{"compound": "CuS (copper(II) sulfide)", "space_group": "F-43m", "method": "GGA-PBEsol", "bulk elastic modulus [GPa]": 98}
{"compound": "cesium titanium telluride CsTiTe₂", "space_group": "C2/c", "system": "(001) facet, 11.8 Å thick layer", "method": "HSE06", "surface energy per unit area [J/m²]": 0.4}
{"compound": "InGa3P3Sb", "space_group": "Pm", "system": "neutral Ga-on-In antisite, 32-atom cell, from the pure elements", "method": "r²SCAN", "defect formation enthalpy ΔHf [eV]": -0.4}
{"compound": "ordered InTe₀.₇₅S₀.₂₅", "space_group": "Pm", "method": "GGA-PBEsol", "bulk elastic modulus [GPa]": 37}
{"compound": "NbW₂ intermetallic", "space_group": "P-3m1", "system": "(0001) facet, 11.0 Å thick layer", "method": "HSE06", "calculated bandgap [eV]": 0.0}
{"compound": "AuAsTe", "system": "(010) film, about 8 Å thick (on the ordered crystal's own axes), with Bi for the outermost As", "method": "HSE06", "N(E) within ~0.2 eV of EF [states/eV per atom]": 0.307}
{"compound": "In2Te", "space_group": "C2/m", "system": "(001) surface, 12.4 Å film", "method": "GGA-PBEsol", "⟨dNN⟩ [Å]": 3.008, "film thickness (nucleus to nucleus) [Å]": 10.06, "minimum distance between any two atoms [Å]": 2.880}
{"compound": "ordered Sc₀.₂In₀.₈N(100) surface", "space_group": "I4/m", "system": "3.6 Å thick layer", "method": "HSE06", "remark": "doubtful", "E_vac − E_VBM [eV]": 4.6}